Simulation summary

Crystal & Space group & System & Method & Remark & Shortest Ge nearest-neighbour distance [angstrom] \\
\hline
CaGe$_{2}$O$_{5}$ & P$\bar{1}$ & at p = 6 GPa & hybrid DFT (HSE06) & doubtful: two programs disagree under PBEsol & 1.730 \\